Formula	System	Theory	Remark	Isotropic part of the ²⁹Si hyperfine tensor [MHz]	Anisotropic ²⁹Si hyperfine constant b (A∥ = a + 2b) [MHz]
c-elemental silicon	Ge–Si complex (Ge_Si–Si_i), charge -1, spin 1/2, about Cs symmetry, nucleus: Si with 4 Si at 2.36 to 2.37 Å, 2.94 Å from the atom with the most spin, mean of 2 alike	r²SCAN on HSE06 geometries	probably depends on the cell's size; sensitive to the k-mesh; the isotropic part lacks core polarization	-91.8	-2.09
alpha-quartz silicon(IV) oxide	P–O complex (P_Si–O_i), charge 0, spin 1/2, about C2 symmetry, nucleus: Si with 4 O at 1.61 to 1.62 Å, 3.26 Å from the atom with the most spin, mean of 2 alike	HSE06	the isotropic part lacks core polarization	-0.03	-0.37